DFT results

| Crystal | Space group | Case | Functional | Remark | Electron band mass [m₀] | lab value |
|---|---|---|---|---|---|---|
| monoclinic Ga2S3 (digallium trisulfide) | No. 8 | - | rVV10 | - | 0.29 | - |
| rhombohedral Ge2BiNbO6 | No. 146 | - | DFT-HSE06 | - | 1.63 | - |
| orthorhombic BaCaAl4Se4Te4 | No. 21 | uniaxially strained by +0.75% along [010] | DFT-PBEsol | - | 0.39 | - |
| C10H10FeN4O10 | P-1 | at 1.5 GPa | LDA+U | - | 2.37 | - |
| triclinic C7H5NO5 | No. 2 | (001) biaxial strain, ε = -0.75% | N12 | - | 3.96 | - |
| AlN | F-43m | +4.5% shear strain between [110] and [001] | DFT-r2SCAN | doubtful | 0.37 | - |
| orthorhombic Al5As3Se3 | No. 25 | under 1.5 GPa pressure | SCAN+rVV10 | doubtful | 0.33 | - |
| SrSnS2 | Amm2 | - | rev-vdW-DF2 | doubtful: the gap is so narrow that the bands may be inverted | 0.15 | - |
| NaLi5S6 | R32 | - | DFT-r2SCAN | - | 0.32 | - |
| cubic LiNbRuGe | No. 216 | - | DFT-r2SCAN | - | 0.34 | - |
| monoclinic CsKO2 | No. 15 | - | DFT-r2SCAN | - | 0.97 | - |
| 3R-molybdenum(IV) selenide | - | uniaxially strained by +2% along [0001] | r2SCAN+D3(BJ) | - | 0.62 | MoSe2 (P63/mmc): electron mass 0.8 m_e (monolayer) |
| Hf3PtS8 | P-3m1 | - | N12-SX | - | 0.60 | - |
| delafossite ScCuO2 | R-3m | +4.5% biaxial strain in the (0001) plane | DFT-PBEsol | - | 0.70 | - |
| keatite (silicon(IV) oxide) | - | ε = -4.5% along [110], all other strain components zero | DFT-PBEsol | - | 0.54 | SiO2 (amorphous): electron mass 0.5 m_e (film, tunnelling effective mass, thermally grown thin oxide, Fowler-Nordheim tunnelling) |
| α-NiMoO4 | C2/m | +2.4% biaxial strain in the (001) plane | r2SCAN+rVV10 | doubtful | 1.88 | - |